[r2SCAN] Si-substituted InSb (F-43m, 1.56% Si occupancy on the Sb site, 2.3×10²⁰ cm⁻³), ordered neutral dopants, r2SCAN+rVV10 lattice parameters of the pristine host, spin-orbit coupling neglected (remark: the same calculation in HSE06 missed its lab check): theoretical doping-induced change in the separation of the host-like conduction and valence band edges = -0.002 eV
[harmonic transition-state theory on RPBE//rev-vdW-DF2] the reaction MoH2Cp2* → MoH2(cyclo[CCHCHCHCH])(Cp)* + H* on Mo(110) precovered with 11.4 O per nm², 1.75 nm² cell (remark: an adsorbate's ring lies on the surface, and has nearly left its metal; the layer has a lower arrangement that the search missed; the barrier may be far too high, as the path may not begin at the reactant's lowest pose; may be too fast, as any rise to the separated fragments isn't counted; the reactant is unbound in this method, so this means little): base-10 logarithm of the forward reaction rate constant in s⁻¹ at 200 °C = 5.8, base-10 logarithm of the forward reaction rate constant in s⁻¹ at 300 °C = 7.1, base-10 logarithm of the forward reaction rate constant in s⁻¹ at 400 °C = 8.0